Simulation summary

When ordered inverse spinel Zn2SnO4 [P4_122] is calculated with DFT-r2SCAN, the density is 6.42 g/cm³, the energy above competing phases is 8 meV/atom and the cohesive energy is 4.24 eV/atom. Experimentally, Zn2SnO4 (spinel, Fd-3m) has a density of 6.393 g/cm³ (X-ray density).
When SrCa2Si2As4 [C2/c] is calculated with DFT-r2SCAN, the density is 3.86 g/cm³, the energy above competing phases is 13 meV/atom and the cohesive energy is 3.95 eV/atom.
We ran DFT-r2SCAN on α-MnTe [P63/mmc] and found that its density is 6.19 g/cm³, its energy above competing phases is 48 meV/atom and its cohesive energy is 3.31 eV/atom. Experiment gives it a density of 6 g/cm³ (hexagonal, 298 K) and a cohesive energy of 585 kJ/mol (heats of formation).
We ran r²SCAN+rVV10 on Sn2Sb2Te5 [P-3m1] and found that its density is 6.39 g/cm³, its energy above competing phases is 2 meV/atom and its cohesive energy is 2.98 eV/atom.
When LiSnP [R-3m] is calculated with DFT-r2SCAN, the density is 4.19 g/cm³, the energy above competing phases is 24 meV/atom, the cohesive energy is 3.14 eV/atom and the states at Fermi level is 0.04 per eV per atom.
When Sc2NiSi [P2_1/m] is calculated with r²SCAN+rVV10, the density is 4.23 g/cm³, the energy above competing phases is 40 meV/atom, the cohesive energy is 5.25 eV/atom and the states at Fermi level is 0.19 per eV per atom.
When Nb5Ga [Cmmm] is calculated with DFT-r2SCAN, the density is 8.46 g/cm³, the energy above competing phases is 38 meV/atom, the cohesive energy is 5.98 eV/atom and the states at Fermi level is 0.85 per eV per atom.
We ran DFT-r2SCAN on Cu2GeSeS2 [Cc] and found that its density is 4.91 g/cm³, its energy above competing phases is 2 meV/atom and its cohesive energy is 3.73 eV/atom.
When NaSi2P3 [Cc] is calculated with r²SCAN+rVV10, the density is 2.36 g/cm³ and the cohesive energy is 3.80 eV/atom.
When Au2InGa2 [P6_3/mmc] is calculated with DFT-r2SCAN, the density is 10.68 g/cm³, the energy above competing phases is -18 meV/atom, the cohesive energy is 3.25 eV/atom and the states at Fermi level is 0.32 per eV per atom.
When Sc2Zr2O7 [Fd-3m] is calculated with DFT-r2SCAN, the density is 4.81 g/cm³, the energy above competing phases is 259 meV/atom and the cohesive energy is 7.11 eV/atom.
When WMoB [Fmmm] is calculated with DFT-PBEsol, the density is 13.35 g/cm³, the energy above competing phases is 43 meV/atom and the states at Fermi level is 0.66 per eV per atom.